Computed values

La adatom on Al/La-terminated C15 Al2La(111), lowest-energy displacement pattern found for the top atoms in the termination's own unit cell / DFT (PBEsol) (remark: the same calculation in r2SCAN missed its lab check on pure metals' adatoms) / migration energy: 1.28 eV
TaC (Fm-3m, no. 225), migration of the platinum interstitial / optB86b-vdW on r2SCAN geometries (remark: not checked against measurements) / 3D migration barrier: 2.84 eV / transition-state solution energy of Pt, highest saddle, vs. elemental bulk Pt: 11.46 eV / energy of the true interstitial relative to the lowest-energy configuration, in which it occupies a host site: 1.02 eV / migration barrier for purely interstitial diffusion, without occupying a host lattice site: 1.85 eV
single Ta vacancy on TaSi2(11-20) (C40 structure, Si/Ta termination), bulk-terminated, minimum-surface-energy termination / RPBE (remark: the same calculation in r2SCAN missed its lab check on pure metals' adatoms; a lower path may exist; a lower form of the defect may exist; this ideal face wouldn't be stable in equilibrium) / migration energy along [001]: 3.60 eV
baddeleyite (ZrO2), migration of the nitrogen interstitial, path: the lowest for long-range travel within one plane, charge +3 / DFT (PBEsol) (remark: not checked against measurements) / migration energy: 1.82 eV / pressure derivative of the migration barrier, dE_m/dP: 5.0 Å³ / rate of change of the diffusion barrier with equibiaxial tensile strain in the (001) plane: -103 meV/% / strain derivative of the migration barrier for uniaxial stress along [100] (tensile strain positive): -31 meV/%